First-principles data

* InGaZnO4 in the amorphous state, Zn atom (bonded to 3 O at 1.88 to 1.89 Å), pristine structure from quench run 3: HSE06 on r2SCAN geometries (remark: such values missed their lab check; a learned potential made the glass) QCC C_Q for Zn-67 52.7 MHz